aqueous-phase C8H6O4, singlet, protonated at carboxyl O ×2; ligand, in any protonation state: phthalate / ωB97M-V/SMD//B3LYP-D4 with no outer waters / highest occupied MO energy -9.762 eV / orbital energy of the possibly diffuse LUMO 0.223 eV / solvation energy from a continuum solvent model -55.5 kJ mol⁻¹ / molecular dipole moment 5.25 D